Computed values

initially bare Si(111), with adatoms and rest atoms (2×2), after adsorbing 2.0 HF per nm², 1.53 nm² cell
functional: r2SCAN+rVV10
remark: a rebuilt layer, which a real surface needn't reach
mean atoms-in-molecules (AIM) charge by Bader partitioning for added H with Si coordination number 1: -0.66 e
⟨d(H–Si)⟩ for added H bonded to 1 Si: 1.495 Å

CH₃CH₂CH₂CH₂* → CH₃CH₂CH₂CH* + H* on Rh(100)
functional: RPBE//rev-vdW-DF2
remark: not checked against measurements
energy of reaction with all species adsorbed separately: -0.19 eV

(10-14) surface of NiCl₂, ligand transfer Cl* + HBr → Br* + HCl, which hands Br to a top Ni atom (originally bonded to 5 Cl), 1.44 nm² surface cell
functional: r2SCAN+rVV10
remark: the saddle may be that of another motion
Br-Ni separation at the saddle point (bond formed in the reaction): 2.34 Å
H-Cl separation at the saddle point (bond formed in the reaction): 1.30 Å
interatomic H-Br distance in the activated complex (bond cleaved by the reaction): 3.49 Å
interatomic Cl-Ni distance in the activated complex (bond cleaved by the reaction): 2.92 Å
ω_imag at the TS, lower bound on its absolute value: 268 cm-1

the reaction Ni(Me-amd)2(g) + [Al(CH3)2Cl]2(g) → NiAl(s) + Al(Me-amd)Cl2(g) + CH3NC(CH3)NCH2(g) + 1/2 H2(g) + 4 CH3(g), Me-amd: N,N'-dimethylacetamidinate
functional: CCSD(T) with measured sublimation enthalpies and rev-vdW-DF2's formation energy of the solid
heat of reaction at 298 K (ΔH): 5.87 eV

amorphous Ga-Zn mixed oxide with a molar Ga-to-Zn ratio of 1:1, O atom (bonded to 2 Ga and 2 Zn; 2.77 Å from the defect) at an O vacancy with one H 4.0 Å away (charge -1; as H on metal; the missing O was bonded to 2 Ga and 2 Zn; the metals nearest to the vacant site are Ga at 1.3 Å, Zn at 1.8 Å, Zn at 2.1 Å, Zn at 3.2 Å and Zn at 3.4 Å)
functional: LAK on r2SCAN geometries
remark: such values missed their lab check; a learned potential made the glass; metals trap two of the electrons
¹⁷O C_Q: -3.04 MHz

alpha-quartz silica in P3₂21, complex of Hf incorporated on the Si sublattice and Hf incorporated on the Si sublattice (HfSi–HfSi), charge -1, spin 1/2, about C1 symmetry, nucleus: O with 1 Si at 1.59 Å and 1 Hf at 1.95 Å, 1.95 Å from the atom with the most spin
functional: HSE06 hybrid DFT
¹⁷O A_iso: -17.8 MHz
uniaxial hyperfine constant b of the oxygen-17 nucleus (A∥ = a + 2b): -1.85 MHz
oxygen-17 quadrupole coupling constant (QCC): -2.74 MHz
EFG asymmetry parameter η: 0.22
net spin within the atom's Voronoi cell: 0.018 electrons
s-orbital spin population in the atom's PAW sphere: 0.002 electrons

interstitial H near the interface of SiO2 on 4H-SiC(1-100), 1.8 Å into the amorphous SiO2 from interface 2, bonded to 1 O at charge +1, bonded to 1 C at charge -1
functional: TASK
remark: one site in one model; the H stays a proton, with its electrons on the stack's own atoms; not converged with the cell's size; its depth differs with its charge; the same calculation in HSE06 missed its lab check
defect level (0/-1) above E_V of 4H-SiC: 0.49 eV

a free-standing (001) film of 6 cation layers cut from tetragonal (P42/nmc) Hf0.5Zr0.5O2, indexed on a 3.6 × 3.6 × 5.2 Å cell, Hf and Zr in alternate planes, with 1 × (O replaced by 2 Cl) on each face per 26 Å² cell
functional: r2SCAN+rVV10
remark: not checked against measurements; it may have no barrier to the lower form; only metastable; the k-mesh can miss a band edge
mean electron affinity χ of the two faces, referenced to the bulk conduction band minimum: 4.47 eV

diamond(111), with one H on each top C atom, after adsorbing 2.3 H per nm², 0.88 nm² surface cell
functional: rev-vdW-DF2//r2SCAN+rVV10
remark: a rebuilt layer, which a real surface needn't reach; r2SCAN+rVV10 missed its lab check on level shifts
vacuum potential energy step change from the unmodified surface, relative to the deep-slab potential: -0.09 eV

Si₀.₅Ge₀.₅(100) 2×1 with a single Cl bonded to each dimer atom, etch step Cl(g) → Cl (on the site's own Ge), with none of the surface's bonds parted, though Ge-Ge is stretched to 3.0 Å (the first reaction of Cl• near the Ge-Si dimer bond of (*Ge)2(*SiCl)GeCl), before the step the site Ge has bonds of 2.16 (to Cl), 2.44 and 2.45 (to Ge) and 2.47 Å (to Si), 1.22 nm² slab cell
functional: RPBE//r2SCAN+rVV10
remark: r2SCAN+rVV10 missed its lab check on barriers; another bond may react more easily; its electronic state is in doubt; one random arrangement of the alloy; semilocal DFT tends to lower or remove radicals' barriers; the etchant has already bound at the start; the saddle may be that of another motion; without the halogen atom's spin-orbit coupling
ΔE_TS (relative to the separated reactants): -0.78 eV

splitting of Ni(CH₃)Cl* into co-products NiCl* and CH₃* on the (111) face of nickel
functional: harmonic transition-state theory on r2SCAN+rVV10//rev-vdW-DF2
remark: the same calculation in rev-vdW-DF2 missed its lab check on barriers
log10 of the forward rate constant in s⁻¹ at 200 °C: 9.0
log10 of the forward rate constant in s⁻¹ at 300 °C: 9.6
log10 of the forward rate constant in s⁻¹ at 400 °C: 10.1
log10 k_b (s⁻¹ per site, unit coverages) at 300 °C: 10.2

cubic boron arsenide in F-43m, Ni incorporated on the B sublattice (NiB), charge state +1, free-carrier scattering neglected, defect concentration 1 × 10²⁰ cm⁻³
functional: PBEsol (partly with r2SCAN force constants) + T-matrix and Boltzmann transport
remark: the same calculation in r2SCAN missed its lab check on dopants that give free carriers; rough, as its electronic state depends on the k-points; the force constants are rough; sensitive to a small gap between the defect's levels
k_L (T = 300 K, boundary scattering length 20 nm): 15.8 W m⁻¹ K⁻¹
k_L (T = 300 K, boundary scattering length 100 nm): 34.8 W m⁻¹ K⁻¹
k_L (T = 300 K, boundary scattering length 1000 nm): 54.6 W m⁻¹ K⁻¹

amorphous In-Ga oxide (In:Ga = 1:5), O atom (bonded to 3 Ga; 2.45 Å from the defect) at interstitial H (charge -1; as a hydroxyl; nearest metals Ga at 2.4 Å, Ga at 2.5 Å, Ga at 2.5 Å, Ga at 2.7 Å and Ga at 2.8 Å)
functional: r2SCAN meta-GGA
remark: not checked against measurements; a learned potential made the glass; metals trap two of the electrons, and in HSE06 such forms are almost never as stable as charge +1; without the cell's charged background, about 0.2 eV higher per unit of positive charge; with the core hole its sign may differ
initial-state ΔBE(O 1s) vs. the O mean in the defect-free film: 0.18 eV
ΔE_B(O 1s, initial state) with respect to the same site in the defect-free cell: 0.07 eV

amorphous In-Ga-Zn oxide (In:Ga:Zn = 3:1:1), O atom (bonded to 3 In, 1 Ga and 1 Zn; 3.99 Å from the defect) at an O vacancy holding one H (charge +1; as H on metal; the missing O was bonded to 4 In; nearest metals In at 2.1 Å, In at 2.3 Å, In at 2.3 Å, In at 2.5 Å and In at 3.1 Å)
functional: HSE06 on r2SCAN geometries
remark: such values missed their lab check; a learned potential made the glass
¹⁷O C_Q: 1.32 MHz

NbC (niobium carbide) in Fm-3m, interstitial Si atom (Siᵢ)
functional: RPBE on r2SCAN geometries
remark: not checked against measurements; the ideal crystal is unstable in this method
Si defect formation energy (reference: elemental bulk Si): 5.95 eV

Al₂O₃/4H-SiC(0001), O atom (bonded to 2 Al at 1.71 to 1.77 Å with an angle of 111°; 4.7 Å from the defect's centre; 3.1 Å into the amorphous Al2O3 from the interface at the Si face (0001) of 4H-SiC) at interstitial H (charge -1; 2.9 Å into the amorphous Al2O3 from the interface at the Si face (0001) of 4H-SiC) in a stack
functional: HSE06 ΔSCF
remark: atoms' shifts narrowly missed their lab check; one small model of the interface; includes a wider rearrangement of the stack
O 1s XPS peak shift toward higher binding energy from the average position inside the amorphous Al₂O₃ before the defect is introduced: -2.13 eV